Simulation summary

Formula  System  Method  Remark  Result
amorphous SiO$_{2}$ with 4.1×10¹⁴ OH/cm²  trimethylindium adsorbed, surface cell area 1.45 nm²  transition-state theory on r2SCAN+rVV10  not checked against measurements; one patch of a glass that a learned potential made; the slab has a lower form  Arrhenius activation energy of molecular desorption at 250 °C 0.73 eV; log10 of the prefactor of molecular desorption in s⁻¹ at 250 °C 17.9; log10(k$_{des}$/s⁻¹) for molecular desorption at 150 °C 9.2; log10(k$_{des}$/s⁻¹) for molecular desorption at 250 °C 10.9; log10(k$_{des}$/s⁻¹) for molecular desorption at 350 °C 12.0; log10(k$_{des}$/s⁻¹) for molecular desorption at 450 °C 12.8
amorphous HfO$_{2}$ with 6.7×10¹⁴ OH/cm²  acetylacetone (enol) adsorbed, surface cell area 1.19 nm²  transition-state theory on optB88-vdW//r2SCAN+rVV10  not checked against measurements; one patch of a glass that a learned potential made  Arrhenius activation energy of molecular desorption at 250 °C 1.33 eV; log10(k$_{des}$/s⁻¹) for molecular desorption at 150 °C 2.2; log10(k$_{des}$/s⁻¹) for molecular desorption at 250 °C 5.2; log10(k$_{des}$/s⁻¹) for molecular desorption at 350 °C 7.3; log10(k$_{des}$/s⁻¹) for molecular desorption at 450 °C 8.7
bare Mo(110)  dicarbonyl(methylcyclopentadienyl)(nitrosyl)molybdenum adsorbed on a full inhibitor layer of (dimethylamino)trimethylsilane (bound by SiMe3(NMe2) → SiC5H14N* + ½ H2; 2.0 per nm²), less one molecule per cell,, 1.54 nm² cell  transition-state theory on rev-vdW-DF2//r2SCAN+rVV10  not checked against measurements; the adsorbed molecule has taken so much charge that it has all but reacted; with estimated vibrations  Arrhenius activation energy of molecular desorption at 250 °C 6.31 eV; log10(k$_{des}$/s⁻¹) for molecular desorption at 150 °C -53.8; log10(k$_{des}$/s⁻¹) for molecular desorption at 250 °C -39.4; log10(k$_{des}$/s⁻¹) for molecular desorption at 350 °C -29.7
Cu$_{2}$O(100) with a bridging OH density of 5.6 nm⁻², as a model of the native oxide on Cu  butanal adsorbed, surface cell area 1.43 nm²  transition-state theory on r2SCAN+rVV10  not checked against measurements  Arrhenius activation energy of molecular desorption at 250 °C 0.63 eV; log10 of the prefactor of molecular desorption in s⁻¹ at 250 °C 16.8; log10(k$_{des}$/s⁻¹) for molecular desorption at 150 °C 9.2; log10(k$_{des}$/s⁻¹) for molecular desorption at 250 °C 10.7; log10(k$_{des}$/s⁻¹) for molecular desorption at 350 °C 11.6; log10(k$_{des}$/s⁻¹) for molecular desorption at 450 °C 12.3